{"compound": "NbTiSiGe", "space_group": "Pmmm", "method": "optB88-vdW", "density of states within about 0.4 eV of the Fermi level [states/eV per atom]": 0.528}
{"compound": "V₂Nb₂Ta₂ZrHfC₈", "space_group": "R3m", "method": "r2SCAN meta-GGA", "density of states within about 0.4 eV of the Fermi level [states/eV per atom]": 0.355}
{"compound": "Ni₂YSi₂", "space_group": "I4/mmm", "method": "RPBE", "density of states within about 0.4 eV of the Fermi level [states/eV per atom]": 0.600}
{"compound": "Al₄CuRu", "space_group": "P4/mmm", "system": "Pt_Cu center, 25% Pt substitution", "method": "r2SCAN meta-GGA", "density of states within about 0.4 eV of the Fermi level [states/eV per atom]": 0.329}
{"compound": "Sn₂Si₃C₄Ge", "space_group": "Cm", "method": "rev-vdW-DF2", "density of states within about 0.4 eV of the Fermi level [states/eV per atom]": 0.098}
{"compound": "GaInNAs", "space_group": "Pmm2", "system": "Si_As center, (100) biaxial strain ε∥ = -2% (ordered-cell indexing), 25% Si", "method": "WC", "density of states within about 0.4 eV of the Fermi level [states/eV per atom]": 0.168}
{"compound": "Al₂PtRu", "space_group": "Fm-3m", "system": "Ga_Al center, 12.5% Ga substitution", "method": "LAK", "density of states within about 0.4 eV of the Fermi level [states/eV per atom]": 0.289}
{"compound": "Hf2Zr3TiN6", "space_group": "P3m1", "method": "r2SCAN+rVV10", "density of states within about 0.4 eV of the Fermi level [states/eV per atom]": 0.323}
{"compound": "WGeSi", "space_group": "I4mm", "method": "MS2", "remark": "doubtful: the average over energy may be far from the value at the Fermi level itself, and can even change the other way", "density of states within about 0.4 eV of the Fermi level [states/eV per atom]": 0.184}
{"compound": "NiCo₃GeSi₃", "space_group": "R3", "system": "Ga_Ge center, substituted fraction x = 1/4", "method": "GGA-PBEsol", "density of states within about 0.4 eV of the Fermi level [states/eV per atom]": 0.327}
{"compound": "AuNi3Sn4", "space_group": "P2/m", "method": "GGA-PBE", "density of states within about 0.4 eV of the Fermi level [states/eV per atom]": 0.473}
{"compound": "WMoC", "space_group": "P21212", "system": "neutral C vacancy (next to 4 Mo and 2 W), 24-atom cell", "method": "GGA-PBEsol", "density of states within about 0.4 eV of the Fermi level [states/eV per atom]": 0.528}